Formula & Space group & Case & Method & Remark & Result \\
\hline
trigonal Bi$_{2}$SnO$_{6}$ & P312 & compare: mixture & PBEsol against the same mixture relaxed again & - & ΔE vs. competing-phase mixture (PBEsol) 47 meV per atom \\
triclinic GaTi$_{3}$O$_{6}$ & P1 & - & r2SCAN+U & - & maximum magnetic moment on an individual atom 0.65 Bohr magnetons; volume magnetization μ$_{0M}$ 0.00 T; energy change from FM to the most stable non-FM ordering -3 meV per magnetic atom \\
triclinic CuMn$_{2}$WO$_{6}$ & P1 & - & r2SCAN+U & - & calculated density 6.64 g/cm³; energy relative to the most stable decomposition products 107 meV per atom \\
NbAs & I41md & (114) surface & r2SCAN meta-GGA & - & surface energy per unit area 2.05 J/m² \\
MnAu5 & P-3m1 & - & r2SCAN meta-GGA & - & net magnetic moment μ 0.00 μB per atom \\
orthorhombic PdTiO$_{2}$ & Pmma & - & r2SCAN+U+rVV10 & the magnetic order is undecided & maximum magnetic moment on an individual atom 0.26 Bohr magnetons; volume magnetization μ$_{0M}$ 0.04 T; absolute value of the spin polarization at E$_{F}$ 44 %; energy change from FM to the most stable non-FM ordering 0.0 meV per magnetic atom \\
Fe2SnGe & P21212 & - & r2SCAN meta-GGA & - & enthalpy of formation 0.07 eV per atom \\
Ca10Cr6BO26 & P-1 & (010) surface & r2SCAN meta-GGA & - & surface energy per unit area 0.57 J/m² \\